r²SCAN gives CrRh₄Al₃ (Pmmm) an unscreened plasma frequency of 2.26 eV, a square root of the mean-square Fermi velocity of 2.29 ×10⁵ m/s, a product of electrical resistivity ρ and carrier mean free path λ of 24.0 ×10⁻¹⁶ Ω m², a smallest intraband plasma frequency of 1.98 eV, a largest principal value of ωp of 2.50 eV and a ρ × λ (best axis) of 20.6 ×10⁻¹⁶ Ω m².

r²SCAN gives V₄WIr₅ (P4/mmm) an unscreened plasma frequency of 6.41 eV, a square root of the mean-square Fermi velocity of 5.18 ×10⁵ m/s, a product of electrical resistivity ρ and carrier mean free path λ of 6.80 ×10⁻¹⁶ Ω m², a smallest intraband plasma frequency of 5.57 eV, a largest principal value of ωp of 6.79 eV and a ρ × λ (best axis) of 5.76 ×10⁻¹⁶ Ω m².